Relaxed structures from a DFT study of the ligand transfer F* + SiHCl(CH3)2 → Cl* + SiHF(CH3)2, which hands Cl to a top Ca atom (originally bonded to 7 F) on CaF2(111)

They can include metastable forms and reference structures, such as a clean host or a free molecule. Learned potentials proposed many of the starting structures, and made any amorphous part.

A slab (C2Ca36ClF72H7Si), relaxed in r2SCAN+rVV10 with the first 24 atoms held:
119
Lattice="13.2681 0 0 6.634 11.4905 0 0 0 25" pbc="T T F"
F -0.001 0 6.001
F 6.634 0 6
F 3.317 1.915 6
F 9.951 1.915 6.002
F 6.633 3.83 6.001
F 13.267 3.83 6.002
F 3.317 5.744 6
F 9.951 5.745 6
F 6.634 7.66 6.001
F 13.268 7.66 6.001
F 9.951 9.575 6.001
F 16.585 9.576 6.002
Ca 2.211 -0.001 6.802
Ca 8.845 0 6.802
Ca 5.528 1.914 6.802
Ca 12.162 1.915 6.802
Ca 2.211 3.83 6.802
Ca 8.845 3.83 6.802
Ca 5.528 5.745 6.802
Ca 12.162 5.745 6.802
Ca 8.845 7.66 6.802
Ca 15.479 7.66 6.802
Ca 5.528 9.575 6.802
Ca 12.162 9.575 6.802
F 4.423 0 7.591
F 11.057 -0.001 7.592
F 1.105 1.914 7.591
F 7.739 1.915 7.592
F 4.423 3.829 7.591
F 11.055 3.83 7.592
F 7.739 5.745 7.594
F 14.372 5.745 7.59
F 4.423 7.66 7.591
F 11.057 7.66 7.591
F 7.739 9.575 7.592
F 14.373 9.575 7.592
F 2.211 -0.001 9.134
F 8.846 0 9.135
F 5.529 1.914 9.135
F 12.16 1.915 9.135
F 2.21 3.829 9.133
F 8.844 3.83 9.137
F 5.529 5.744 9.136
F 12.159 5.745 9.135
F 8.846 7.66 9.135
F 15.481 7.661 9.132
F 5.529 9.575 9.136
F 12.162 9.576 9.135
Ca 4.423 0 9.923
Ca 11.057 0 9.925
Ca 7.74 1.914 9.925
Ca 14.372 1.914 9.923
Ca 4.423 3.827 9.92
Ca 11.054 3.829 9.925
Ca 7.738 5.746 9.929
Ca 14.369 5.745 9.917
Ca 4.426 7.662 9.924
Ca 11.057 7.661 9.923
Ca 7.739 9.575 9.926
Ca 14.375 9.575 9.924
F 6.637 0 10.716
F 13.267 0.001 10.714
F 3.314 1.913 10.709
F 9.949 1.914 10.717
F 6.634 3.829 10.715
F 13.265 3.83 10.712
F 9.946 5.746 10.717
F 16.582 5.745 10.702
F 6.636 7.66 10.717
F 13.273 7.661 10.707
F 9.95 9.577 10.713
F 16.585 9.576 10.713
F 4.42 3.825 12.249
F 14.367 5.745 12.248
F 11.073 7.661 12.247
F 4.428 0.005 12.254
F 7.739 1.917 12.261
F 14.371 1.917 12.256
F 11.052 3.829 12.258
F 7.729 5.74 12.271
F 4.423 7.662 12.255
F 7.734 9.581 12.259
F 14.377 9.573 12.259
F 17.691 11.489 12.259
Ca 6.636 -0.001 13.05
Ca 3.315 1.913 13.042
Ca 6.633 3.823 13.048
Ca 13.264 3.829 13.046
Ca 9.954 5.748 13.046
Ca 16.568 5.741 13.017
Ca 13.267 7.661 13.045
Ca 9.957 9.579 13.044
Ca 16.587 9.574 13.048
Ca -0.001 0 13.05
Ca 9.951 1.914 13.051
Ca 6.64 7.668 13.06
F 2.214 0.003 13.838
F 12.161 1.916 13.844
F 2.212 3.833 13.84
F 5.486 5.739 13.834
F 12.164 5.744 13.841
F 8.877 7.669 13.802
F 15.483 7.651 13.847
F 12.166 9.578 13.84
F 15.481 11.489 13.847
F 5.524 1.919 13.85
F 8.843 3.831 13.86
F 18.789 9.575 13.856
H 7.054 7.087 15.531
H 5.587 4.173 15.841
H 17.248 6.923 15.829
H 7.345 4.241 16.125
C 6.368 4.564 16.496
Si 6.278 6.419 16.607
C 4.564 7.121 16.73
H 17.88 8.203 16.867
H 6.23 4.122 17.484
H 4.033 6.697 17.584
Cl 7.297 6.974 18.329

A slab (C2Ca36ClF72H7Si), relaxed in r2SCAN+rVV10 with the first 24 atoms held:
119
Lattice="13.2681 0 0 6.634 11.4905 0 0 0 25" pbc="T T F"
F -0.001 0 6.001
F 6.634 0 6
F 3.317 1.915 6
F 9.951 1.915 6.002
F 6.633 3.83 6
F 13.267 3.83 6.002
F 3.317 5.744 6
F 9.951 5.745 6
F 6.634 7.66 6.001
F 13.268 7.66 6.001
F 9.951 9.575 6.001
F 16.585 9.576 6.002
Ca 2.211 -0.001 6.802
Ca 8.845 0 6.802
Ca 5.528 1.914 6.802
Ca 12.162 1.915 6.802
Ca 2.211 3.83 6.802
Ca 8.845 3.83 6.802
Ca 5.528 5.745 6.802
Ca 12.162 5.745 6.802
Ca 8.845 7.66 6.802
Ca 15.479 7.66 6.802
Ca 5.528 9.575 6.802
Ca 12.162 9.575 6.802
F 4.423 0 7.594
F 11.056 -0.001 7.592
F 1.105 1.914 7.591
F 7.738 1.914 7.595
F 4.423 3.83 7.59
F 11.056 3.83 7.592
F 7.74 5.745 7.591
F 14.374 5.744 7.59
F 4.423 7.659 7.591
F 11.057 7.66 7.59
F 7.739 9.575 7.59
F 14.373 9.577 7.595
F 2.213 0 9.135
F 8.844 0.001 9.138
F 5.529 1.915 9.137
F 12.161 1.914 9.134
F 2.212 3.829 9.134
F 8.844 3.826 9.134
F 5.529 5.744 9.134
F 12.162 5.745 9.133
F 8.846 7.659 9.132
F 15.477 7.664 9.134
F 12.163 9.576 9.137
F 18.795 9.576 9.134
Ca 4.429 0.001 9.931
Ca 11.056 0.001 9.923
Ca 1.106 1.913 9.922
Ca 7.738 1.91 9.933
Ca 4.423 3.83 9.921
Ca 11.055 3.828 9.923
Ca 7.74 5.744 9.921
Ca 14.373 5.745 9.919
Ca 11.056 7.658 9.919
Ca 17.69 7.662 9.921
Ca 7.738 9.575 9.918
Ca 14.37 9.582 9.934
F 0.003 0 10.71
F 6.634 0 10.732
F 3.317 1.913 10.714
F 9.952 1.916 10.718
F 6.637 3.83 10.714
F 13.267 3.828 10.71
F 9.948 5.738 10.708
F 16.581 5.751 10.704
F 6.636 7.659 10.708
F 13.27 7.661 10.712
F 9.949 9.575 10.707
F 16.582 9.576 10.715
F 4.414 3.844 12.243
F 11.048 7.642 12.242
F 11.066 -0.001 12.252
F 7.743 1.912 12.271
F 14.371 1.917 12.257
F 11.062 3.835 12.26
F 14.369 5.736 12.251
F 7.743 5.753 12.257
F 4.431 7.661 12.251
F 7.733 9.572 12.25
F 14.37 9.577 12.276
F 11.057 11.489 12.27
Ca 13.266 0 13.044
Ca 3.317 1.918 13.047
Ca 9.952 1.913 13.049
Ca 6.634 3.836 13.041
Ca 13.269 3.829 13.044
Ca 3.321 5.741 13.035
Ca 9.952 5.745 13.044
Ca 6.633 7.661 13.043
Ca 13.272 7.65 13.034
Ca 9.938 9.575 13.023
Ca 16.587 9.575 13.044
Ca 6.631 0.007 13.104
F 5.511 1.963 13.813
F 8.849 3.836 13.846
F 5.53 5.749 13.847
F 15.496 7.64 13.826
F 12.126 9.524 13.814
F 8.838 11.486 13.843
F 15.51 11.486 13.846
F 12.164 1.915 13.852
F 15.477 3.832 13.85
F 12.166 5.752 13.867
F 8.851 7.666 13.858
F 5.529 9.574 13.852
H 14.181 9.001 15.601
H 11.2 8.547 15.964
Cl 6.244 0.016 16.18
Si 13.337 9.536 16.697
C 11.767 8.569 16.894
H 11.996 7.538 17.177
H 11.139 9.002 17.674
H 15.235 10.183 18.138
C 14.317 9.611 18.272
H 14.589 8.603 18.597
H 13.737 10.08 19.068

A slab (C2Ca36ClF72H7Si), relaxed in r2SCAN+rVV10 with the first 24 atoms held:
119
Lattice="13.2681 0 0 6.634 11.4905 0 0 0 25" pbc="T T F"
F -0.001 0 6.001
F 6.634 0 6
F 3.317 1.915 6
F 9.951 1.915 6.002
F 6.633 3.83 6
F 13.267 3.83 6.002
F 3.317 5.744 6
F 9.951 5.745 6
F 6.634 7.66 6.001
F 13.268 7.66 6.001
F 9.951 9.575 6.001
F 16.585 9.576 6.002
Ca 2.211 -0.001 6.802
Ca 8.845 0 6.802
Ca 5.528 1.914 6.802
Ca 12.162 1.915 6.802
Ca 2.211 3.83 6.802
Ca 8.845 3.83 6.802
Ca 5.528 5.745 6.802
Ca 12.162 5.745 6.802
Ca 8.845 7.66 6.802
Ca 15.479 7.66 6.802
Ca 5.528 9.575 6.802
Ca 12.162 9.575 6.802
F 11.055 0 7.587
F 1.107 1.913 7.588
F 7.742 1.92 7.589
F 4.424 3.828 7.588
F 11.057 3.831 7.587
F 7.739 5.746 7.587
F 14.375 5.742 7.595
F 4.421 7.66 7.586
F 11.062 7.665 7.603
F 7.734 9.575 7.59
F 14.365 9.572 7.603
F 11.059 11.485 7.597
F 5.527 1.91 9.132
F 12.163 1.916 9.129
F 2.217 3.819 9.136
F 8.854 3.846 9.135
F 5.528 5.745 9.129
F 12.162 5.749 9.136
F 8.855 7.662 9.131
F 15.476 7.661 9.136
F 18.779 9.576 9.135
F 8.849 11.489 9.132
F 15.472 11.483 9.131
F 12.162 9.574 9.159
Ca 11.047 0.002 9.913
Ca 1.108 1.91 9.919
Ca 7.745 1.923 9.908
Ca 4.426 3.823 9.915
Ca 11.061 3.834 9.917
Ca 14.373 5.742 9.93
Ca 7.744 5.754 9.915
Ca 17.686 7.658 9.914
Ca 7.73 9.575 9.911
Ca 11.059 11.481 9.936
Ca 11.073 7.67 9.956
Ca 14.356 9.564 9.954
F 6.648 0.023 10.717
F 13.261 0 10.698
F 3.329 1.894 10.726
F 9.948 1.91 10.69
F 6.637 3.835 10.696
F 13.27 3.825 10.704
F 3.319 5.74 10.698
F 9.966 5.775 10.733
F 6.64 7.662 10.69
F 9.921 9.574 10.723
F 16.552 9.577 10.729
F 13.283 7.633 10.751
F 11.054 0.007 12.24
F 1.103 1.906 12.242
F 7.763 1.957 12.243
F 4.432 3.826 12.237
F 11.044 3.805 12.225
F 7.732 5.751 12.239
F 4.451 7.659 12.221
F 14.396 5.704 12.27
F 11.103 7.744 12.324
F 7.689 9.579 12.25
F 14.284 9.575 12.323
F 11.088 11.434 12.283
Ca 13.243 0.006 13.034
Ca 6.679 0.095 13.043
Ca 9.964 1.934 13.031
Ca 13.272 3.801 13.037
Ca 6.644 3.856 13.032
Ca 3.343 5.721 13.021
Ca 9.95 5.756 13.044
Ca 6.609 7.659 13.034
Ca 16.576 9.584 13.035
Ca 3.325 1.902 13.05
Ca 9.848 9.581 13.057
Ca 13.325 7.551 13.159
F 2.171 0.012 13.823
F 8.865 0.03 13.829
F 12.159 1.912 13.848
F 5.54 1.958 13.817
F 2.23 3.802 13.84
F 8.851 3.85 13.845
F 5.529 5.745 13.846
F 12.118 5.66 13.767
F 15.584 7.647 13.762
F 8.804 7.654 13.826
F 18.769 9.577 13.853
Cl 12.124 9.671 14.697
F 13.69 7.006 15.573
H 14.945 9.78 15.936
H 16.336 8.673 16.059
C 15.435 9.031 16.562
Si 14.294 7.625 16.951
H 12.273 8.888 17.536
H 15.743 9.524 17.488
H 15.054 6.499 17.553
C 12.857 8.099 18.013
H 12.201 7.243 18.186
H 13.2 8.46 18.985

A slab (Ca36ClF71), relaxed in r2SCAN+rVV10 with the first 24 atoms held:
108
Lattice="13.2681 0 0 6.634 11.4905 0 0 0 25" pbc="T T F"
F -0.001 0 6.001
F 6.634 0 6
F 3.317 1.915 6
F 9.951 1.915 6.002
F 6.633 3.83 6.001
F 13.267 3.83 6.002
F 3.317 5.744 6
F 9.951 5.745 6
F 6.634 7.66 6.001
F 13.268 7.66 6.001
F 9.951 9.575 6.001
F 16.585 9.576 6.002
Ca 2.211 -0.001 6.802
Ca 8.845 0 6.802
Ca 5.528 1.914 6.802
Ca 12.162 1.915 6.802
Ca 2.211 3.83 6.802
Ca 8.845 3.83 6.802
Ca 5.528 5.745 6.802
Ca 12.162 5.745 6.802
Ca 8.845 7.66 6.802
Ca 15.479 7.66 6.802
Ca 5.528 9.575 6.802
Ca 12.162 9.575 6.802
F 11.055 0 7.59
F 1.106 1.913 7.589
F 7.742 1.92 7.591
F 4.424 3.828 7.589
F 11.057 3.831 7.589
F 7.74 5.746 7.589
F 14.376 5.741 7.591
F 11.059 7.664 7.598
F 17.689 7.66 7.588
F 7.734 9.575 7.591
F 14.368 9.575 7.599
F 11.059 11.486 7.598
F 5.528 1.911 9.133
F 12.162 1.915 9.131
F 2.219 3.816 9.135
F 8.853 3.843 9.136
F 5.528 5.745 9.131
F 12.162 5.748 9.134
F 8.848 7.662 9.133
F 15.476 7.662 9.134
F 18.78 9.574 9.136
F 8.849 11.488 9.133
F 15.476 11.488 9.133
F 12.162 9.575 9.154
Ca 11.049 0 9.921
Ca 1.108 1.907 9.921
Ca 7.745 1.925 9.915
Ca 4.427 3.824 9.921
Ca 11.061 3.835 9.921
Ca 14.379 5.735 9.915
Ca 7.742 5.752 9.921
Ca 11.062 7.669 9.94
Ca 17.683 7.659 9.921
Ca 7.729 9.575 9.915
Ca 14.363 9.575 9.94
Ca 11.061 11.482 9.94
F 6.647 0.022 10.721
F 13.262 0 10.701
F 3.33 1.891 10.73
F 9.953 1.918 10.702
F 6.636 3.835 10.701
F 13.271 3.824 10.702
F 3.32 5.739 10.702
F 9.964 5.769 10.731
F 13.281 7.637 10.72
F 6.629 7.659 10.702
F 9.924 9.575 10.721
F 16.557 9.575 10.731
F 11.052 0.002 12.244
F 1.105 1.909 12.244
F 7.761 1.954 12.248
F 4.428 3.827 12.244
F 11.061 3.831 12.243
F 7.739 5.75 12.244
F 14.395 5.706 12.248
F 17.687 7.657 12.243
F 7.695 9.575 12.248
F 11.095 7.724 12.293
F 14.299 9.575 12.294
F 11.093 11.427 12.292
Ca 13.242 0.003 13.038
Ca 9.966 1.935 13.039
Ca 13.277 3.806 13.038
Ca 6.644 3.853 13.038
Ca 3.333 5.723 13.039
Ca 6.608 7.657 13.038
Ca 6.682 0.084 13.06
Ca 3.326 1.899 13.054
Ca 9.959 5.76 13.054
Ca 13.316 7.576 13.06
Ca 9.853 9.576 13.06
Ca 16.567 9.574 13.054
F 2.174 0.007 13.818
F 8.871 0.028 13.817
F 12.162 1.915 13.838
F 5.54 1.952 13.818
F 2.224 3.809 13.839
F 8.858 3.852 13.84
F 5.527 5.745 13.838
F 12.173 5.707 13.818
F 15.506 7.632 13.817
F 8.808 7.652 13.818
F 18.77 9.575 13.84
Cl 12.162 9.575 14.668

A slab (C2Ca36ClF72H7Si), relaxed in r2SCAN+rVV10 with the first 24 atoms held:
119
Lattice="13.2681 0 0 6.634 11.4905 0 0 0 25" pbc="T T F"
F -0.001 0 6.001
F 6.634 0 6
F 3.317 1.915 6
F 9.951 1.915 6.002
F 6.633 3.83 6.001
F 13.267 3.83 6.002
F 3.317 5.744 6
F 9.951 5.745 6
F 6.634 7.66 6.001
F 13.268 7.66 6.001
F 9.951 9.575 6.001
F 16.585 9.576 6.002
Ca 2.211 -0.001 6.802
Ca 8.845 0 6.802
Ca 5.528 1.914 6.802
Ca 12.162 1.915 6.802
Ca 2.211 3.83 6.802
Ca 8.845 3.83 6.802
Ca 5.528 5.745 6.802
Ca 12.162 5.745 6.802
Ca 8.845 7.66 6.802
Ca 15.479 7.66 6.802
Ca 5.528 9.575 6.802
Ca 12.162 9.575 6.802
F 4.425 0.004 7.589
F 1.107 1.914 7.588
F 7.739 1.917 7.592
F 4.424 3.831 7.593
F 11.06 3.826 7.589
F 7.74 5.748 7.601
F 14.372 5.745 7.588
F 11.051 7.661 7.597
F 17.685 7.661 7.589
F 7.743 9.57 7.597
F 14.371 9.575 7.588
F 17.691 11.488 7.588
F 8.843 0.004 9.13
F 5.536 1.928 9.139
F 12.172 1.9 9.135
F 2.216 3.83 9.131
F 8.845 3.833 9.135
F 5.53 5.746 9.135
F 12.158 5.747 9.132
F 15.462 7.661 9.134
F 5.532 9.574 9.133
F 12.158 9.574 9.132
F 8.846 11.486 9.132
F 8.843 7.655 9.153
Ca 4.428 0.008 9.912
Ca 1.114 1.909 9.918
Ca 7.74 1.929 9.934
Ca 4.435 3.837 9.935
Ca 11.065 3.818 9.91
Ca 7.739 5.743 9.95
Ca 14.367 5.743 9.918
Ca 11.044 7.659 9.935
Ca 17.676 7.661 9.909
Ca 7.744 9.564 9.934
Ca 14.366 9.58 9.919
Ca 17.692 11.485 9.918
F 6.639 0.007 10.705
F 3.321 1.922 10.704
F 9.954 1.91 10.701
F 13.278 3.826 10.696
F 9.963 5.719 10.717
F 16.578 5.745 10.701
F 6.606 7.659 10.716
F 13.237 7.66 10.728
F 9.96 9.59 10.713
F 16.575 9.583 10.695
F 6.65 11.464 10.729
F 6.648 3.854 10.754
F 4.433 0.016 12.232
F 1.108 1.91 12.242
F 11.099 3.789 12.234
F 14.365 5.746 12.243
F 17.633 7.678 12.231
F 14.368 9.574 12.243
F 17.695 11.483 12.242
F 7.75 1.921 12.266
F 4.424 3.841 12.265
F 7.778 5.811 12.312
F 10.979 7.659 12.293
F 7.778 9.508 12.293
Ca 6.646 0.019 13.035
Ca 3.326 1.935 13.035
Ca 9.967 1.891 13.033
Ca 13.287 3.808 13.035
Ca 10.01 5.655 13.04
Ca 16.555 5.747 13.03
Ca 6.526 7.665 13.038
Ca 16.557 9.582 13.035
Ca 6.64 3.841 13.145
Ca 13.251 7.661 13.052
Ca 10 9.657 13.05
Ca 6.645 11.474 13.051
F 2.219 0.031 13.822
F 5.509 1.882 13.811
F 12.179 1.892 13.848
F 8.922 3.798 13.816
F 15.475 3.832 13.843
F 12.188 5.717 13.827
F 5.46 5.797 13.811
F 15.452 7.662 13.849
F 12.185 9.596 13.823
F 18.76 9.583 13.826
F 15.484 11.487 13.844
Cl 8.841 7.651 14.681
F 6.651 3.881 15.555
H 6.565 6.878 16.448
H 9.207 5.382 16.506
H 5.048 6.058 16.859
H 9.28 3.677 16.993
Si 6.968 4.524 17.019
C 6.103 6.153 17.121
C 8.802 4.638 17.195
H 6.39 3.546 17.975
H 6.166 6.55 18.137
H 9.068 4.942 18.21

A slab (C2Ca36ClF72H7Si), relaxed in r2SCAN+rVV10 with the first 24 atoms held:
119
Lattice="13.2681 0 0 6.634 11.4905 0 0 0 25" pbc="T T F"
F -0.001 0 6.001
F 6.634 0 6
F 3.317 1.915 6
F 9.951 1.915 6.002
F 6.633 3.83 6
F 13.267 3.83 6.002
F 3.317 5.744 6
F 9.951 5.745 6
F 6.634 7.66 6.001
F 13.268 7.66 6.001
F 9.951 9.575 6.001
F 16.585 9.576 6.002
Ca 2.211 -0.001 6.802
Ca 8.845 0 6.802
Ca 5.528 1.914 6.802
Ca 12.162 1.915 6.802
Ca 2.211 3.83 6.802
Ca 8.845 3.83 6.802
Ca 5.528 5.745 6.802
Ca 12.162 5.745 6.802
Ca 8.845 7.66 6.802
Ca 15.479 7.66 6.802
Ca 5.528 9.575 6.802
Ca 12.162 9.575 6.802
F 4.425 0.004 7.589
F 1.106 1.913 7.588
F 7.739 1.918 7.592
F 4.425 3.831 7.592
F 11.059 3.826 7.589
F 7.741 5.748 7.601
F 14.372 5.744 7.587
F 11.051 7.66 7.598
F 17.685 7.66 7.589
F 7.743 9.571 7.598
F 14.371 9.575 7.588
F 17.691 11.488 7.589
F 8.842 0.004 9.13
F 5.536 1.928 9.138
F 12.171 1.9 9.135
F 2.217 3.829 9.129
F 8.846 3.833 9.135
F 5.531 5.747 9.136
F 12.158 5.747 9.132
F 15.462 7.661 9.134
F 5.531 9.573 9.132
F 12.157 9.574 9.132
F 8.846 11.486 9.133
F 8.843 7.656 9.154
Ca 4.428 0.008 9.913
Ca 1.114 1.909 9.918
Ca 7.74 1.928 9.933
Ca 4.436 3.837 9.932
Ca 11.064 3.819 9.911
Ca 14.366 5.743 9.915
Ca 11.044 7.659 9.936
Ca 17.677 7.662 9.909
Ca 7.744 9.565 9.936
Ca 14.364 9.58 9.918
Ca 17.692 11.484 9.917
Ca 7.74 5.746 9.951
F 6.637 0.005 10.703
F 3.321 1.921 10.704
F 9.953 1.909 10.701
F 13.281 3.824 10.693
F 9.962 5.721 10.721
F 16.578 5.744 10.697
F 6.606 7.66 10.719
F 13.238 7.661 10.728
F 9.959 9.592 10.717
F 16.574 9.583 10.695
F 6.649 11.464 10.729
F 6.65 3.854 10.751
F 4.435 0.021 12.238
F 1.11 1.909 12.243
F 11.105 3.79 12.232
F 14.362 5.746 12.238
F 17.634 7.679 12.232
F 14.368 9.575 12.245
F 17.695 11.48 12.243
F 7.744 1.915 12.262
F 4.425 3.838 12.262
F 7.773 5.814 12.315
F 10.981 7.661 12.295
F 7.776 9.509 12.296
Ca 6.646 0.019 13.036
Ca 3.328 1.935 13.035
Ca 9.967 1.889 13.032
Ca 13.287 3.807 13.033
Ca 10.009 5.654 13.048
Ca 16.549 5.746 13.021
Ca 6.528 7.666 13.045
Ca 16.556 9.582 13.034
Ca 6.647 3.843 13.136
Ca 13.249 7.661 13.05
Ca 9.999 9.658 13.056
Ca 6.644 11.474 13.051
F 2.22 0.032 13.825
F 5.513 1.891 13.828
F 12.18 1.89 13.846
F 8.922 3.79 13.788
F 15.474 3.833 13.84
F 12.192 5.717 13.826
F 5.443 5.794 13.809
F 12.186 9.599 13.826
F 18.757 9.582 13.832
F 15.482 11.487 13.849
F 15.453 7.66 13.85
Cl 8.845 7.653 14.684
F 6.702 3.991 15.54
H 5.264 6.666 16.233
H 6.962 6.804 16.708
Si 6.153 4.5 16.985
C 6.006 6.34 16.962
H 4.83 3.847 17.141
H 5.702 6.705 17.947
H 8.349 4.339 18.07
H 7.491 2.795 18.156
C 7.372 3.878 18.229
H 7.05 4.115 19.245
